A recoil event initiated on the oxygen sublattice of HfO2 (hafnia) (baddeleyite-type monoclinic cell, a < b < c, β = 99°, recoil atom bonded to 3 Hf, 192-atom supercell at 0 K, PKA direction [-0.48 0.21 1], 46° off the direction to a bonded neighbour, impact parameter 1.1 Å to the O atom 2.5 Å ahead, single trajectory, PKA energy 88.7 eV) was studied in r2SCAN molecular dynamics (remark: the pseudopotentials are a few % off in the closest collision), where its primary knock-on atom (PKA) kinetic energy Ek at a simulation time of 2.41 fs equals 83.02 eV, its primary knock-on atom (PKA) kinetic energy Ek at a simulation time of 3.82 fs equals 76.31 eV, its primary knock-on atom (PKA) kinetic energy Ek at a simulation time of 5.65 fs equals 72.86 eV, its primary knock-on atom (PKA) kinetic energy Ek at a simulation time of 8.3 fs equals 60.16 eV, its primary knock-on atom (PKA) kinetic energy Ek at a simulation time of 12.55 fs equals 42.72 eV and its primary knock-on atom (PKA) kinetic energy Ek at a simulation time of 18.33 fs equals 52.88 eV.
A C atom (bonded to 3 H and N; one of 4 alike) of intact adsorbed Zr(NEtMe)4 on amorphous Al2O3 with 7.2 OH per nm² (coverage 0.45 per nm²) was studied in HSE06 ΔSCF on r2SCAN+rVV10 geometries (remark: not checked against measurements; one small patch, and a learned potential made the glass; the surface is metastable, as it has a lower form; at best metastable, as a reacted form is lower; a bond of the surface opens), where its ΔEB(C 1s) referenced to the mean of 4 C atoms bonded to 3 H and N in gas-phase TEMAZ equals -0.24 eV.